Calculated properties

| Crystal | Symmetry | Functional | Energy of mixing from KMgF3 and KCdF3 in the Pm-3m structure [meV/atom] |
|---|---|---|---|
| K$_{3}$Mg$_{2}$CdF$_{9}$ | P$\bar{3}$m1, trigonal | DFT (PBEsol) | 2.540 |